{"compound": "methylated amorphous SiO₂ with 2.8 Si-CH₃/nm² and 1.4 OH/nm² (model of SiOCH)", "system": "reaction CCTBA → Co2(CO)5(C6H10)* + CO (CCTBA = dicobalt hexacarbonyl tert-butylacetylene), 1.45 nm² cell, gas at 10 Pa", "method": "transition-state theory on r²SCAN+rVV10", "remark": "this method missed its lab check on sticking probabilities; from a constrained structure, not a true saddle; one patch of a glass that a learned potential made; the slab may have a lower form; with estimated vibrations", "Arrhenius activation energy Ea with the adsorbed state as initial state, T = 250 °C [eV]": 1.64, "log₁₀ of the Arrhenius prefactor for the surface reaction starting from the adsorbed state, in s⁻¹, at 250 °C": 11.4, "log10(k/s⁻¹) from the adsorbed state at 250 °C": -4.4, "log10 of the reactive uptake coefficient at 250 °C": -16.8}
{"compound": "bare W(110) slab", "system": "reaction ZrCp(NMe2)3 → C11H22N3Zr* + H* (by C-H scission; ZrCp(NMe2)3 = (cyclopentadienyl)tris(dimethylamido)zirconium) at a full inhibitor layer of aniline (bound by aniline → C6H6N* + ½ H2; 2.7 per nm²), less one molecule per cell,, 1.48 nm² cell, gas at 10 Pa", "method": "transition-state theory on r²SCAN+rVV10", "remark": "not checked against measurements; with estimated vibrations", "Arrhenius activation energy Ea with the adsorbed state as initial state, T = 250 °C [eV]": 0.80, "log₁₀ of the Arrhenius prefactor for the surface reaction starting from the adsorbed state, in s⁻¹, at 250 °C": 13.1, "log10(k/s⁻¹) from the adsorbed state at 250 °C": 5.3, "log10(k_rev/s⁻¹) at 250 °C": 3.6, "log10 of the reactive uptake coefficient at 250 °C": -1.0}
{"compound": "amorphous HfO₂ with 6.7 OH per 100 Å² of surface", "system": "reaction O-H* + HfCp(NMe2)3 → O-Hf(C5H5)(NMe2)2* + HNMe2 (HfCp(NMe2)3 = (cyclopentadienyl)tris(dimethylamido)hafnium) at a full inhibitor layer of acetic acid (bound by AcOH + OH* → C2H3O2* + H2O; 6.7 per nm²), less one molecule per cell,, 1.19 nm² cell, gas at 10 Pa", "method": "transition-state theory on HSE06-D3(BJ)//r²SCAN+rVV10", "remark": "not checked against measurements; a surface atom is drawn up, over an unknown barrier; from a constrained structure, not a true saddle; one patch of a glass that a learned potential made; the inhibitors move aside, over an unknown barrier; the top may be a constrained point on the way into the layer; with estimated vibrations", "Arrhenius activation energy Ea with the adsorbed state as initial state, T = 250 °C [eV]": 2.14, "log10(k/s⁻¹) from the adsorbed state at 250 °C": -12.5, "log10 of the reactive uptake coefficient at 250 °C": -24.8}
{"compound": "TiN(111) with θ(O) = 1 at the next N sites and θ(H) = 1/3 on top of the O", "system": "reaction Mo(PhEt)2 → MoC8H10(H)* + C8H10* (addition of the surface's O-H to its PhEt ligand and its Mo, with what it took from the surface in brackets, in which further bonds part too; Mo(PhEt)2 = bis(ethylbenzene)molybdenum), 1.62 nm² cell, gas at 10 Pa", "method": "transition-state theory on optB88-vdW//r²SCAN+rVV10", "remark": "r2SCAN+rVV10 missed its lab check on sticking probabilities", "Arrhenius activation energy Ea with the adsorbed state as initial state, T = 250 °C [eV]": 1.85, "log10(k/s⁻¹) from the adsorbed state at 250 °C": -4.4, "log10(k_rev/s⁻¹) at 250 °C": -7.2, "log10 of the reactive uptake coefficient at 250 °C": -9.6}
{"compound": "bare Cu(111) slab", "system": "reaction [C2H4S2]H* + HfCl4 → [C2H4S2]HfCl3* + HCl at a full inhibitor layer of 1,2-ethanedithiol (bound by ethanedithiol → C2H5S2* + ½ H2; 6.1 per nm²), 1.48 nm² cell, gas at 10 Pa", "method": "transition-state theory on r²SCAN+rVV10", "remark": "not checked against measurements; an unconfirmed saddle; with estimated vibrations", "Arrhenius activation energy Ea with the adsorbed state as initial state, T = 250 °C [eV]": 0.87, "log₁₀ of the Arrhenius prefactor for the surface reaction starting from the adsorbed state, in s⁻¹, at 250 °C": 13.1, "log10(k/s⁻¹) from the adsorbed state at 250 °C": 4.7, "log10(k_rev/s⁻¹) at 250 °C": 10.6, "log10 of the reactive uptake coefficient at 250 °C": -5.8}